Simulation summary

## intermetallic Au$_{3}$In in No. 59
LAK results
density of states within about 0.2 eV of the Fermi energy: 0.286 states/eV per atom

## Sn3Si4C3Ge4 in R3m
DFT-LDA results
density of states within about 0.4 eV of the Fermi energy: 0.280 states/eV per atom

## Mg3 Pb1 Se2 Te2 in No. 8
PW91 results
remark: doubtful: it includes the strain energy of another functional's geometry
formation energy per atom: -0.87 eV/atom

## Mo1 Re1 S3 Se1 in No. 156, under biaxial strain of -1.5% in the (0001) plane, other dimensions fixed
PBE+D3(BJ) results
density of states within about 0.2 eV of the Fermi energy: 0.343 states/eV per atom
strain energy: 5.591 meV/atom
average in-plane normal stress (+ tensile, − compressive): -3.432 GPa

## sodium zinc tin oxide Na$_{2}$ZnSnO$_{4}$ in No. 20
DFT (PBEsol) results
formation energy per atom: -1.61 eV/atom

## Cl1 F1 Li2 in No. 123, ε_[100] = -1.5%, uniaxial
DFT (PBE) results
atomic volume: 13.1 Å³/atom

## Ge3 S2 Sn1 Te2 in No. 123, pressure: 2 GPa
WC results
theoretical bandgap energy: 0.00 eV

## intermetallic MgAg$_{2}$ in No. 71, [001] axis strained by -2.25%, remaining dimensions unchanged
r2SCAN meta-GGA results
density of states within about 0.2 eV of the Fermi energy: 0.278 states/eV per atom
mean Fermi speed: 13.06 10⁵ m/s
strain energy: 3.856 meV/atom
σ (uniaxial, tension positive): -3.236 GPa

## zirconium copper oxide ZrCu$_{3}$O$_{4}$ in No. 10, pressure: 1.5 GPa
r2SCAN meta-GGA results
magnetic moment per atom: 0.12 Bohr magnetons per atom

## Sb2 Se1 Te1 in No. 166
DFT (PBEsol) results
formation energy per atom: -0.04 eV/atom

## Mo1 Se1 Te1 in No. 187
PBE+D3(BJ) results
atomic volume: 21.7 Å³/atom

## scandium indium aluminum oxide ScIn$_{2}$AlO$_{6}$ in No. 146, +2.4% isotropic strain within the (0001) plane
DFT (PBEsol) results
unit cell dimension a: 5.402 Å
lattice constant c: 13.76 Å
ρ: 5.694 g/cm³
average nearest-neighbor distance: 2.014 Å
shortest In nearest-neighbour distance: 2.123 Å
longest In bond length in the first coordination shell: 2.297 Å

## hafnium zirconium titanium oxide HfZrTi$_{2}$O$_{8}$ in No. 6
DFT (PBE) results
atomic volume: 19.0 Å³/atom

## barium cadmium arsenide Ba$_{2}$CdAs$_{2}$ in No. 36
DFT (PBEsol) results
formation energy per atom: -0.97 eV/atom

## Bi1 Ga1 Ge2 Te5 in No. 156, -3% isotropic strain within the (0001) plane
rev-vdW-DF2 results
strain perpendicular to the (0001) plane: 2.787 %

## Ca1 Cl1 F1 in No. 129, +0.75% isotropic strain within the (001) plane
DFT-LDA results
theoretical bandgap energy: 5.34 eV

## Ge1 Si2 in No. 164
GFN1-xTB (tight binding) results
electron effective mass m*: 0.31 m0

## O4 Si1 Sn1 in No. 65
DFT-LDA results
remark: without LO-TO splitting
ω$_{max}$(Γ): 847 cm^-1

## lead niobium titanium oxide Pb$_{2}$NbTiO$_{6}$ in No. 107
SevenNet-0 (machine-learned potential) results
formation energy per atom: -2.15 eV/atom

## L12 TiPt$_{3}$, with the lattice vectors of TiAl$_{3}$
DFT (PBE) results
remark: doubtful
density of states within about 0.2 eV of the Fermi energy: 0.373 states/eV per atom

## lanthanum ruthenium arsenide LaRu$_{2}$As$_{2}$ in No. 139
DFT (PBEsol) results
density of states within about 0.2 eV of the Fermi energy: 0.494 states/eV per atom
intraband plasma frequency ω$_{p}$ (isotropic average): 3.752 eV
intraband plasma energy for polarisation parallel to the basal plane: 2.718 eV
Drude ħω_p (c-axis component): 5.240 eV
⟨ρλ⟩ (orientational average): 17.92 10⁻¹⁶ Ω m²
(ρλ)_ab: 31.47 10⁻¹⁶ Ω m²

## B1 aluminium nitride
DFT (PBE) results
theoretical bandgap energy: 4.35 eV
measured: AlN (wurtzite, P63mc): band gap = 6.28 eV (300 K)

## Ge2 Si1 Sn1 in No. 115
r2SCAN meta-GGA results
atomic volume: 24.8 Å³/atom

## tin silicide Sn$_{3}$Si in No. 160
SevenNet-l3i5 (machine-learned potential) results
atomic volume: 31.8 Å³/atom